Hf6Fe5Ni (space group Immm), (001) surface, 13.2 Å film by hybrid DFT (HSE06) (remark: doubtful: it includes the strain energy of another functional's geometry) -> surface energy γ 2.71 J/m^2
HfVO4 (001) (space group P2_1/c), 4.9 Å film by SevenNet-0 (machine-learned potential) -> surface energy γ 0.95 J/m^2
Ti3TaMo8 (001) (space group Immm), 9.5 Å film by PET-OMat-S (machine-learned potential) -> surface energy γ 3.47 J/m^2
La5In3 (space group I4/mcm), (100) surface, 12.7 Å film by PET-OMat-S (machine-learned potential) -> surface energy γ 0.81 J/m^2
yttrium selenide fluoride (11-20) (space group P6_3/mmc), 3.9 Å film by hybrid DFT (HSE06) -> surface energy γ 0.25 J/m^2
Ti4Co5Cu (101) (space group P4/mmm), 8.7 Å film by DFT-PBEsol -> surface energy γ 2.74 J/m^2
NiCu2Al3 (101) (space group P4/mmm), 11.2 Å film by DFT (r2SCAN) -> surface energy γ 1.71 J/m^2
FeAsSe (space group P21/c), (100) surface, 10.7 Å film by DFT (LDA) (remark: doubtful: it includes the strain energy of another functional's geometry) -> surface energy γ 1.47 J/m^2
scandium sesquiselenide (010) (space group Fddd), 10.7 Å film by hybrid DFT (HSE06) -> surface energy γ 0.43 J/m^2
LiScPdGe (110) (space group F-43m), 8.8 Å film by DFT (r2SCAN) -> surface energy γ 1.14 J/m^2
BaPt2Al2 (100) (space group P4/nmm), 8.9 Å film by PBEsol+SOC (remark: doubtful: it includes the strain energy of another functional's geometry) -> surface energy γ 0.96 J/m^2
Sr2CuGaO3S (100) (space group P4/nmm), 9.6 Å film by DFT (r2SCAN) -> surface energy γ 1.01 J/m^2
Co2Hf3Si4 (110) (space group C2/m), 14.2 Å film by MACE-MPA-0 (machine-learned potential) -> surface energy γ 2.09 J/m^2
UAuSn (11-20) (space group P6_3/mmc), 7.5 Å film by DFT-PBEsol -> surface energy γ 1.06 J/m^2
TaRuAu (100) (space group I4mm), 13.2 Å film by DFT (LDA) (remark: doubtful: it includes the strain energy of another functional's geometry) -> surface energy γ 2.82 J/m^2
InGaAs2 (space group P-4m2), (100) surface, 18.7 Å film by PET-MAD-S 1.6 (machine-learned potential) -> surface energy γ 0.60 J/m^2
PbSn5Se6 (010) (space group C2/m), 12.7 Å film by r2SCAN+rVV10 -> surface energy γ 0.37 J/m^2
In6Ga2Bi (100) (space group C2/m), 9.6 Å film by vdW-DF3-opt1 (remark: doubtful: it includes the strain energy of another functional's geometry) -> surface energy γ 0.51 J/m^2
NaLiTa2S4 (10-10) (space group P-3m1), 11.6 Å film by r2SCAN+D3(BJ)-ATM -> surface energy γ 1.65 J/m^2
Ir2Al8Ge (010) (space group C2/m), 14.2 Å film by DFT (r2SCAN) -> surface energy γ 1.32 J/m^2
Zr5TiZn6 (010) (space group Cmmm), 13.8 Å film by HSE12 (remark: doubtful: it includes the strain energy of another functional's geometry) -> surface energy γ 1.93 J/m^2
Ba2MgS2I2 (100) (space group I4/mmm), 12.4 Å film by DFT-PBEsol -> surface energy γ 0.45 J/m^2
InGa2P2Sb (010) (space group Cm), 6.2 Å film by hybrid DFT (HSE06) -> surface energy γ 0.66 J/m^2
Ti8Ir2Ga (110) (space group C2/m), 8.2 Å film by r2SCAN+D3(BJ)+SOC (remark: doubtful: it includes the strain energy of another functional's geometry) -> surface energy γ 2.52 J/m^2
SrNiCu2 (space group R3m), (11-20) surface, 8.2 Å film by hybrid DFT (HSE06) (remark: doubtful: it includes the strain energy of another functional's geometry) -> surface energy γ 0.96 J/m^2
B2 RhGa (space group Pm-3m), (110) surface, 10.6 Å film by MACE-MPA-0 (machine-learned potential) -> surface energy γ 1.17 J/m^2
VNi2Ga (100) (space group I4/mmm), 7.8 Å film by HSEsol (remark: doubtful: it includes the strain energy of another functional's geometry) -> surface energy γ 2.35 J/m^2
NaCdAs (space group F-43m), (110) surface, 4.6 Å film by hybrid DFT (HSE06) (remark: doubtful: it includes the strain energy of another functional's geometry) -> surface energy γ 0.29 J/m^2
Co2Pt (space group C2/m), (100) surface, 11.6 Å film by HSEsol (remark: doubtful: it includes the strain energy of another functional's geometry) -> surface energy γ 2.19 J/m^2
LiScAuAl (110) (space group F-43m), 6.8 Å film by DFT-PBEsol -> surface energy γ 1.44 J/m^2
ZrMoN2 (10-10) (space group P31m), 10.6 Å film by PET-OMat-S+D3(BJ) (machine-learned potential) -> surface energy γ 3.16 J/m^2
Au3Cu2 (001) (space group Immm), 22.5 Å film by DFT (r2SCAN) -> surface energy γ 1.13 J/m^2 [measured: Cu0.4Au0.6 (alloy): mean surface energy 0.91 J/m² (1123 K)]